DFT results

* ordered inverse spinel Zn2TiO4: DFT (r2SCAN) calculated density 5.33 g/cm³, E_hull (compound itself excluded from the hull) 12 meV per atom, cohesive energy 5.05 eV/atom [observed: Zn2TiO4 (spinel, Fd-3m): density = 5.12 g/cm³]
* Ag2SiSeS2 [Imm2]: r²SCAN+rVV10 calculated density 4.83 g/cm³, E_hull (compound itself excluded from the hull) 60 meV per atom, cohesive energy 3.71 eV/atom
* Cu3Ag4 [I4/mmm]: r²SCAN+rVV10 calculated density 10.16 g/cm³, E_hull (compound itself excluded from the hull) 53 meV per atom, cohesive energy 3.53 eV/atom, density of states at the Fermi level 0.28 per eV per atom
* PrNiGa intermetallic [Pnma, no. 62]: DFT (r2SCAN) calculated density 7.78 g/cm³, E_hull (compound itself excluded from the hull) 13 meV per atom, density of states at the Fermi level 0.63 per eV per atom